Computed values

crystal  space group  functional  wavelength (dip in reflectance) [nm]  reflectance (dip in reflectance) [%]
hexagonal PbAgPr  No. 186  r²SCAN  460  47